[DFT (PBEsol)] MgCu2-type SrAl2 (Fd-3m) (remark: without LO-TO splitting): highest optical phonon frequency at Γ = 303 cm^-1
[PBEsol+U] cubic ordered Zr0.75Ti0.25O2 (P-43m): volume = 11 Å^3/atom
[SevenNet-0 (machine-learned potential)] BaSrZrTiO6 (Pmmm): volume = 14 Å^3/atom
[SevenNet-l3i5 (machine-learned potential)] tetragonal As2TaNb3Ge4Sb2 (I4mm): formation energy from the elements = -0.3 eV atom⁻¹
[DFT (PBE)] orthorhombic ZnCdSeS (Pmm2), -3% (001) biaxial strain, out-of-plane dimension fixed (remark: doubtful): static εr = 10
[GFN1-xTB (tight binding)] orthorhombic ordered AlP0.75Sb0.25 (Amm2) (remark: without LO-TO splitting): highest optical phonon frequency at Γ = 416 cm^-1
[r2SCAN meta-GGA] V2Se5 (I4/mmm): lattice parameter along the a axis = 6.444 Å, c lattice constant = 11.52 Å, mass density = 3.450 g cm⁻³, average nearest-neighbor distance = 2.318 Å, shortest center-to-vertex distance in the V coordination polyhedron = 2.262 Å, longest V bond length in the first coordination shell = 2.360 Å
[DFT (PBEsol)] trigonal ruthenium cobalt nickel germanide (RuCoNiGe6) (P3m1), +3.6% [1-100]/[0001] shear strain: N(E) within ~0.2 eV of EF = 0.452 states/eV per atom, energy relative to the unstrained structure = 2.486 meV/atom, tangential stress = 1.361 GPa
[DFT (PBEsol)] tetragonal tin zirconium platinum sulfide (Sn3ZrPtS7) (I4mm): volume = 23 Å^3/atom
[SevenNet-l3i5 (machine-learned potential)] monoclinic Ga2ZnSe2Te2 (C2): volume = 29 Å^3/atom
[WC] natroxalate (NaCO2), -0.5% [010] uniaxial strain: conduction-band effective mass = 3.11 m_e
[DFT (PBEsol)] monoclinic Ga5InN4As2 (Cm), uniaxially strained by +3% along [010], zero transverse strain: average nearest-neighbor distance = 2.071 Å, shortest center-to-vertex distance in the Ga coordination polyhedron = 1.940 Å, longest Ga bond length in the first coordination shell = 2.115 Å
[PET-OMat-S (machine-learned potential)] CoPd2Si6 (Immm): formation energy from the elements = -0.3 eV atom⁻¹
[DFT (PBEsol)] TiW (Cmmm), -1% biaxial strain in the (001) plane: frequency of the lowest Γ-point optical mode (negative values denote imaginary frequencies) = 153.8 cm^-1
[DFT (PBE)] orthorhombic ZrGe2SiO8 (Cmmm), +1.6% (001) biaxial strain: volume = 10 Å^3/atom
[DFT (PBEsol)] orthorhombic calcium strontium titanium oxide (CaSrTi2O6) (Amm2), -2% (001) biaxial strain: volume = 11 Å^3/atom
[SevenNet-l3i5+D3(BJ) (machine-learned potential)] hexagonal ordered Hg0.5Mg0.5Se (P63mc): bulk modulus B0 = 45 GPa
[rigid-ion Morse (force field)] orthorhombic barium strontium titanium oxide (Ba2SrTi3O9) (Cmmm) (remark: without LO-TO splitting): highest optical phonon frequency at Γ = 694 cm^-1
[r2SCAN meta-GGA] 2H-AlP, -3.6% (11-20) biaxial strain (remark: without LO-TO splitting): highest optical phonon frequency at Γ = 462 cm^-1
[DFT (PBE)] PtCo2Al6 (Immm): volume = 16 Å^3/atom
[r2SCAN meta-GGA] trigonal HgCd2SeTe2 (P3m1) (remark: doubtful: it includes the strain energy of another functional's geometry): formation energy from the elements = -0.5 eV atom⁻¹
[r2SCAN meta-GGA] monoclinic lanthanum scandium tantalum oxide (LaScTa2O8) (Cm): volume = 13 Å^3/atom
[DFT-LDA] cubic Pd (Fm-3m): N(E) within ~0.2 eV of EF = 2.114 states/eV per atom, average Fermi velocity = 2.999 10⁵ m/s
[MACE-MPA-0 (machine-learned potential)] rhombohedral intermetallic NiRu (R-3m): volume = 13 Å^3/atom